Simulation summary

| formula | case | theory | remark | back-bond strength as mean ICOHP before modification, Al–Al bonds that stay intact at surface Al bonding to 3 added H [eV] | final-state average ICOHP of the unbroken back bonds to Al of surface Al atoms having 3 added H neighbors [eV] |
|---|---|---|---|---|---|
| aluminum (100) surface, bare before adsorption, with 18.9 × 10¹⁴ H atoms/cm² adsorbed | periodic surface cell, 1.27 nm² in area | r2SCAN+rVV10 | from a provisional projection | -2.06 | -1.54 |